First-principles data

| compound | system | theory | remark | C_Q (e²qQ/h) of ¹⁷O [MHz] |
|---|---|---|---|---|
| amorphous In-Ga mixed oxide with a molar In-to-Ga ratio of 3:1 | O atom (bonded to 4 In; 2.34 Å from the defect) at interstitial H (charge -1; as H on metal; nearest metals In at 1.8 Å, In at 1.9 Å, In at 2.9 Å, In at 3.2 Å and In at 3.3 Å) | HSE06 on r2SCAN geometries | such values missed their lab check; a learned potential made the glass; usually not the lowest form at this charge | 3.74 |